Simulation summary

* initially bare 4H-SiC(11-20) after adsorption of 14.9 H per nm², surface area of 1.07 nm² per cell: r2SCAN+rVV10 mean Bader charge of added H bonded to 1 C 0.03 e, r(H-C), average bond length for added H atoms bonded to 1 C 1.097 angstrom
* w-GaN(0001) capacitor with NbO2-terminated SrNbO3(001) electrodes under short-circuit boundary conditions, thickness 8 cation planes, cubic perovskite SrNbO3 lattice-matched to the film, single-domain: PBEsol on r2SCAN+rVV10 geometries (remark: the same calculation in r2SCAN+rVV10 missed its lab check; an interface reacted; sensitive to the k-mesh; includes any change in the interface's bonding) n-type Schottky barrier for P away from the electrode relative to P toward it -0.20 eV
* Ru(0001), with a full layer of H in fcc hollows, O atom (in a molecule with no bond to the surface; bonded to C) of intact adsorbed benzaldehyde, coverage 0.99 per nm²: PBEsol ΔSCF on r2SCAN+rVV10 geometries (remark: its lab check passed, but had no case like this; a charge-transfer final state, so the main line may lie higher) O 1s binding energy (referenced to the Fermi level, calibrated to one measured line) 530.61 eV
* amorphous In-Ga-Zn oxide (In:Ga:Zn = 10:1:1), O atom (bonded to 4 In; to 3 In without the defect; 2.79 Å from the defect) at an O vacancy holding two H (charge 0; as two H on metals; the missing O was bonded to 2 Ga and 1 Zn; nearest metals Ga at 1.6 Å, Ga at 2.1 Å, Zn at 2.1 Å, Ga at 3.2 Å and In at 3.5 Å): HSE06 on r2SCAN geometries (remark: such values missed their lab check; a learned potential made the glass; includes a lasting rearrangement of the glass) ¹⁷O quadrupolar coupling constant C_Q 2.56 MHz